DFT results

We ran r²SCAN+rVV10 on Rb3HoSc2Te6 [C2/m] and found that its hole mass (along a) is 0.34 m_e, its hole mass (along b) is 0.34 m_e and its hole mass (normal to the ab plane) is 2.9 m_e.

We ran r²SCAN on Mg2In5Ga [Cmcm] and found that its absorption of a small sphere in water (400 to 700 nm) is 4.6 μm²/μm³ and its absorption of a small sphere in water (700 to 1350 nm) is 1.3 μm²/μm³.